Simulation summary

compound  symmetry  case  theory  remark  result
tantalum  Im-3m, cubic  substitutional Hf on the Ta site at the 1/2⟨111⟩ screw dislocation, b = 1/2⟨111⟩, ξ ∥ ⟨111⟩, defect repeated periodically every 8.5 Å along the line  r²SCAN on PBEsol geometries  this method missed its lab check  binding energy to the dislocation (positive = attractive) 0.17 eV
silicon carbide  F-43m, cubic  O interstitial at the Si-core Lomer dislocation, Burgers vector 1/2⟨110⟩, line along ⟨110⟩, glide plane (001), core structure: 5/7 ring, one defect per 12.3 Å of line  r2SCAN  this method missed its lab check in Si; the crystal between the cell's cores is strongly sheared  dislocation binding energy for a Fermi level 0.34 eV above the valence band maximum, positive if attractive 4.59 eV; dislocation binding energy for a Fermi level 1.66 eV above the valence band maximum, positive if attractive 4.59 eV
boron nitride  F-43m, cubic  interstitial Mg at the full screw dislocation core, b = 1/2⟨110⟩, ξ ∥ ⟨110⟩, lowest-energy core among those found, 10.2 Å of line per defect  r2SCAN  this method missed its lab check in Si  dislocation binding energy for a Fermi level 1.66 eV above the valence band maximum, positive if attractive 6.39 eV; dislocation binding energy for a Fermi level 3.68 eV above the valence band maximum, positive if attractive 8.47 eV
gold  Fm-3m, cubic  Ta_Au at the 60° 1/2⟨110⟩ dislocation, dislocation with b = 1/2⟨110⟩ lying along ⟨110⟩ in the (111) slip plane, defect–image distance 8.7 Å along the line  RPBE on PBEsol geometries  the same calculation in r2SCAN missed its lab check in other metals; only the best place tried, as it's hardly bound or is repelled  binding energy to the dislocation (positive = attractive) -0.05 eV
gallium antimonide  F-43m, cubic  Sb-site Ge in the core of the 90° Sb-core Shockley partial, Burgers vector 1/6⟨112⟩, line along ⟨110⟩, glide plane (111), core structure: glide set, with the double-period reconstruction, one defect per 17.3 Å of line  HSE06 on r²SCAN geometries  the same calculation in r2SCAN missed its lab check in Si; includes the potential of a charged line, which depends on the cell; an electronic state is unsure  dislocation binding energy for a Fermi level 0.1 eV above the valence band maximum, positive if attractive 0.47 eV; dislocation binding energy for a Fermi level 0.58 eV above the valence band maximum, positive if attractive 0.47 eV
gallium phosphide  F-43m, cubic  Ga-site In in the core of the 90° Ga-core Shockley partial, Burgers vector 1/6⟨112⟩, line along ⟨110⟩, glide plane (111), core structure: glide set, with the double-period reconstruction, one defect per 15.4 Å of line  HSE06 on r²SCAN geometries  the same calculation in r2SCAN missed its lab check in Si  dislocation binding energy for a Fermi level 0.75 eV above the valence band maximum, positive if attractive 0.31 eV; dislocation binding energy for a Fermi level 1.72 eV above the valence band maximum, positive if attractive 0.30 eV
cadmium telluride  F-43m, cubic  Cu on an interstitial site at the Cd core of the interstitial-type Frank partial dislocation, partial with b = 1/3⟨111⟩ bounding a (111) stacking fault, ξ ∥ ⟨110⟩, lowest-energy core of those found, 1 defect per 18.5 Å of line length  HSE06 on r²SCAN geometries  the same calculation in r2SCAN missed its lab check in Si; includes the potential of a charged line, which depends on the cell  defect–dislocation binding energy for q = +1, positive for attraction 0.58 eV
GaAs  F-43m  As vacancy at the Ga core of the perfect 60° dislocation, Burgers vector 1/2⟨110⟩, line along ⟨110⟩, glide plane (111), core structure: glide set, with a 5/7 ring and a single period, one defect per 16.0 Å of line  r2SCAN  this method missed its lab check in Si; includes the potential of a charged line, which depends on the cell  dislocation binding energy for a Fermi level 0.16 eV above the valence band maximum, positive if attractive 1.39 eV; dislocation binding energy for a Fermi level 0.72 eV above the valence band maximum, positive if attractive 2.20 eV
nickel  Fm-3m, cubic  tungsten replacing nickel at the pure edge (1/2)⟨110⟩ dislocation, dislocation with b = 1/2⟨110⟩ lying along ⟨112⟩ in the (111) slip plane, defect–image distance 8.7 Å along the line  r²SCAN on RPBE geometries  this method missed its lab check  binding energy to the dislocation (positive = attractive) 0.37 eV
silicon  Fd-3m, cubic  interstitial Zr at the full screw dislocation core, Burgers vector 1/2⟨110⟩, line along ⟨110⟩, core structure: glide set, reconstructed with a double period, one defect per 15.4 Å of line  HSE06 on r²SCAN geometries  the same calculation in r2SCAN missed its lab check  binding energy to the dislocation (positive = attractive) for a mid-gap Fermi level, charge state 0 at the core and +1 in the bulk 1.62 eV; defect–dislocation binding energy for q = +1, positive for attraction 1.47 eV; defect–dislocation binding energy for q = 0, positive for attraction 1.99 eV
indium phosphide  F-43m, cubic  interstitial nickel at the 30° Shockley partial with an phosphorus core, Burgers vector 1/6⟨112⟩, line along ⟨110⟩, glide plane (111), core structure: glide set, with its core atoms paired along the line, one defect per 16.7 Å of line  r2SCAN  this method missed its lab check in Si; includes the potential of a charged line, which depends on the cell  binding energy to the dislocation (positive = attractive) for a mid-gap Fermi level, charge state -1 at the core and +1 in the bulk 0.66 eV
germanium  Fd-3m, cubic  Ge-site Co at a perfect (undissociated) screw dislocation, Burgers vector 1/2⟨110⟩, line along ⟨110⟩, core structure: glide set, reconstructed with a double period, one defect per 16.1 Å of line  HSE06 on r²SCAN geometries  the same calculation in r2SCAN missed its lab check in Si; a lower bound; an electronic state is unsure  binding energy to the dislocation, positive if they attract, Fermi level 48% of the way up the gap, charge -1 at the core and -2 in the bulk 0.78 eV
tungsten  Im-3m, cubic  Ir_W at a ⟨100⟩-type edge dislocation, b = ⟨100⟩, ξ ∥ ⟨011⟩, (011) glide plane, defect repeated periodically every 8.9 Å along the line  PBEsol  the same calculation in r2SCAN missed its lab check  binding energy to the dislocation (positive = attractive) 1.93 eV
zinc sulfide  F-43m, cubic  Zn-site S in the core of the 30° Zn-core Shockley partial, Burgers vector 1/6⟨112⟩, line along ⟨110⟩, glide plane (111), core structure: glide set, unreconstructed, one defect per 15.2 Å of line  dielectric-dependent r²SCAN hybrid on r²SCAN geometries  the same calculation in r2SCAN missed its lab check in Si; includes the potential of a charged line, which depends on the cell  binding energy to the dislocation (positive = attractive) for a mid-gap Fermi level, charge state -2 at the core and 0 in the bulk 2.84 eV
boron arsenide  F-43m, cubic  B-site Cd in the core of the 30° B-core Shockley partial, Burgers vector 1/6⟨112⟩, line along ⟨110⟩, glide plane (111), core structure: glide set, with its core atoms paired along the line, one defect per 13.5 Å of line  HSE06 on r²SCAN geometries  the same calculation in r2SCAN missed its lab check in Si  defect–dislocation binding energy for q = 0, positive for attraction 1.50 eV